First-principles data

Compound & System & Functional & Remark & ¹⁰¹Ru Fermi-contact hyperfine parameter [MHz] & Dipolar hyperfine coupling T of ruthenium-101 (A∥ = a$_{iso}$ + 2T) [MHz] \\
\hline
monoclinic HfO$_2$ & Ru$_\text{Hf}$, charge 0, spin 1, about C1 symmetry, nucleus: Ru with 6 O at 1.92 to 2.19 Å, part of the defect and with the most spin & r2SCAN on HSE06 geometries & transition-metal guests' couplings missed their lab check; the orbital term is left out, and may be large & 74.1 & 17.3 \\